Computed values

Calculations on CoCp(CO)2 adsorbed on dried amorphous SiO2, with strained, exposed Si and 1.4 free OH per nm² (coverage 0.69 per nm², reacted: its Co on 1 Si, 1 of its C on 1 O, inserted into a surface bond, and in the surface 1 Si-O bond opened) with RPBE-D3//r2SCAN+rVV10 (remark: the same calculation in r2SCAN+rVV10 missed its lab check; one small patch, and a learned potential made the glass; the surface is metastable, as it has a lower form; other products may be lower) yield a reactive adsorption energy from the gas (negative if exothermic) of -1.06 eV.

With ωB97M-V//r2SCAN+rVV10, we obtain for HCOOH on an amorphous HfO2 film surface with [OH] = 6.7 nm⁻² (coverage 0.84 per nm², reacted: split into CHO2 (on Hf) and H (on O), 1 O-H bond opened) (remark: not checked against measurements; one small patch, and a learned potential made the glass; other products may be lower) a reactive adsorption energy from the gas (negative if exothermic) of -1.37 eV.

With HSE06-D3//r2SCAN+rVV10, we obtain for SiH2Cl2 on clean Si(100)-p(2×2) with buckled dimers (coverage 0.85 per nm², reacted: split into SiH2Cl (on Si) and Cl (on Si), 1 Si-Cl bond opened) (remark: the same calculation in r2SCAN+rVV10 missed its lab check; other products may be lower) a reactive adsorption energy from the gas (negative if exothermic) of -2.54 eV.

Calculations on MeCHO adsorbed on Ru(0001), with a full layer of H in fcc hollows (coverage 0.99 per nm², reacted: C2H5O (with H from the surface, on Ru)) with r2SCAN+rVV10 (remark: not checked against measurements; other products may be lower) yield a reactive adsorption energy from the gas (negative if exothermic) of -1.09 eV.